{"formula": "AlAs (aluminum arsenide)", "case": "Si-for-As substitution, 1 in 16", "xc": "LDA", "remark": "doubtful: it includes the strain energy of another functional's geometry", "substitution energy [eV]": 2.2}
{"formula": "Bi3SbTe6", "sg": "R3m", "case": "Ge substituting for Bi (site 2 of 3), 1 in 12", "xc": "rev-vdW-DF2", "remark": "doubtful: it includes the strain energy of another functional's geometry", "substitution energy [eV]": 0.6}
{"formula": "Al₅Ni₃", "sg": "C2/m, No. 12", "case": "Ga-for-Al substitution (next to 7 Al and 5 Ni), 1 in 20", "xc": "PBEsol", "substitution energy [eV]": 0.2}
{"formula": "Ta2TiC3", "sg": "P-3m1", "case": "B substituting for C (next to 6 Ta), 1 in 12", "xc": "MACE-MPA-0 (machine-learned potential)", "substitution energy [eV]": 0.0}
{"formula": "Zr₃HfO₈", "sg": "Immm, No. 71", "case": "Pd-for-Zr substitution (site 1 of 2), 1 in 6", "xc": "PBE", "substitution energy [eV]": 9.9}
{"formula": "HfGa2-type Al₂Ti", "case": "Nb-for-Ti substitution, 1 in 8", "xc": "TPSS", "remark": "doubtful: it includes the strain energy of another functional's geometry", "substitution energy [eV]": 0.3}
{"formula": "TiN (titanium nitride)", "sg": "I4/mmm, No. 139", "case": "Nb-for-Ti substitution, under +2.25% of biaxial strain in the (001) plane, 1 in 16", "xc": "PBE", "substitution energy [eV]": 1.3}
{"formula": "Ti₂BaAs₂O", "sg": "P4/mmm, No. 123", "case": "Hf-for-Ti substitution, 1 in 8", "xc": "PBEsol", "substitution energy [eV]": 0.0}
{"formula": "BiSbSe₂Te", "case": "P-for-Te substitution in a sheet, 1 in 7", "xc": "SevenNet-l3i5+D3(BJ) (machine-learned potential)", "substitution energy [eV]": 0.5}
{"formula": "GeSi₄", "sg": "Cm, No. 8", "case": "Mg-for-Si substitution (site 6 of 8), 1 in 24", "xc": "r2SCAN", "substitution energy [eV]": 2.3}
{"formula": "Al₄P₂AsSb", "sg": "Pm, No. 6", "case": "Ge-for-As substitution, 1 in 4", "xc": "PBE", "remark": "doubtful", "substitution energy [eV]": 1.4}
{"formula": "Sb₂Se₂Te", "sg": "R3m, No. 160", "case": "P-for-Te substitution, 1 in 7", "xc": "PBE+D3(BJ)", "substitution energy [eV]": 0.9}
{"formula": "PtIr₇", "sg": "Cmmm, No. 65", "case": "Pd-for-Pt substitution, 1 in 4", "xc": "SevenNet-l3i5 (machine-learned potential)", "substitution energy [eV]": 0.2}
{"formula": "SnGeS3Se", "sg": "P1", "case": "Br substituting for S (site 1 of 3), 1 in 18", "xc": "PET-OMat-S (machine-learned potential)", "substitution energy [eV]": 0.0}
{"formula": "Zn₂Cd₄S₃Se₃", "sg": "P3m1, No. 156", "case": "Br-for-S substitution (next to 1 Cd and 3 Zn), 1 in 9", "xc": "PBEsol", "remark": "doubtful", "substitution energy [eV]": 0.8}
{"formula": "Ga₂PAs", "sg": "P3m1, No. 156", "case": "In-for-Ga substitution (site 1 of 6), 1 in 18", "xc": "PBE+D3", "remark": "doubtful: it includes the strain energy of another functional's geometry", "substitution energy [eV]": 0.5}
{"formula": "Al₃Ga₅Se₈", "sg": "P3m1, No. 156", "case": "Si-for-Al substitution (site 2 of 3), 1 in 12", "xc": "r²SCAN+D3(BJ)", "substitution energy [eV]": 2.4}
{"formula": "In2AlAs2Sb", "sg": "Imm2", "case": "Sn substituting for In (next to 4 As), 1 in 10", "xc": "PET-MAD-S 1.6 (machine-learned potential)", "substitution energy [eV]": 0.6}
{"formula": "MoTiSi₄", "sg": "F222, No. 22", "case": "W-for-Mo substitution, 1 in 6", "xc": "PBEsol", "substitution energy [eV]": 0.5}
{"formula": "HfTiSi2", "sg": "Pmc21", "case": "Mn substituting for Ti, 1 in 8", "xc": "PBE", "substitution energy [eV]": 1.9}
{"formula": "Sn₂CdO₃", "sg": "C2/m, No. 12", "case": "Cl-for-O substitution (next to 1 Cd and 3 Sn), 1 in 18", "xc": "PBE+D3", "remark": "doubtful: it includes the strain energy of another functional's geometry", "substitution energy [eV]": 2.0}
{"formula": "MoWSe4", "sg": "P-3m1", "case": "Sb substituting for W, 1 in 6", "xc": "PBE+D3(BJ)", "substitution energy [eV]": 4.1}
{"formula": "PdPtSi₂", "sg": "P4mm, No. 99", "case": "Ge-for-Si substitution (next to 4 Pd and 2 Pt), 1 in 16", "xc": "PBE", "substitution energy [eV]": 0.4}
{"formula": "GaInSe₂", "sg": "P6₃mc, No. 186", "case": "Ge-for-Ga substitution, under -1.5% of biaxial strain in the (0001) plane, 1 in 8", "xc": "PBE+D3(BJ)", "remark": "doubtful", "substitution energy [eV]": 1.4}
{"formula": "Bi₂MnSe₂Te₂", "sg": "P1, No. 1", "case": "I-for-Se substitution (next to 3 Bi), 1 in 8", "xc": "PBE+D3(BJ)", "substitution energy [eV]": 0.5}
{"formula": "BiAl₃AsSb", "sg": "P3m1, No. 156", "case": "Zn-for-Al substitution (next to 1 As and 3 Sb), 1 in 12", "xc": "LDA", "substitution energy [eV]": 0.6}
{"formula": "Cr3Si-type triniobium aluminide", "case": "Zn-for-Al substitution, 1 in 8", "xc": "PBEsol", "substitution energy [eV]": 0.8}
{"formula": "SnSi₃C₄", "sg": "P4̄3m, No. 215", "case": "Al-for-Sn substitution, 1 in 8", "xc": "r2SCAN", "substitution energy [eV]": -1.1}
{"formula": "chalcopyrite silver aluminum selenide", "case": "Zn-for-Al substitution, 1 in 8", "xc": "PBE", "substitution energy [eV]": 1.4}
{"formula": "PdZnP4", "sg": "Pc", "case": "Au substituting for Pd, 1 in 4", "xc": "PET-OMAD-S (machine-learned potential)", "substitution energy [eV]": 1.1}
{"formula": "Al₉Fe₂Ba", "sg": "P6/mmm, No. 191", "case": "Ga-for-Fe substitution, 1 in 4", "xc": "PBE", "substitution energy [eV]": 1.7}
{"formula": "AlGa₂P₂Sb", "sg": "Imm2, No. 44", "case": "Ge-for-Ga substitution (next to 2 P and 2 Sb), under -2.25% of biaxial strain in the (001) plane ({001} on the underlying tetragonal axes), 1 in 10", "xc": "r2SCAN", "remark": "doubtful: it includes the strain energy of another functional's geometry", "substitution energy [eV]": 1.7}